First-principles data

| compound | symmetry | case | functional | Seebeck coefficient at 600 K (doping 1e+21 per cm³) [μV/K] |
|---|---|---|---|---|
| Bi4O4Se3 | Amm2 | holes | HSE06 + spin-orbit coupling | 30 |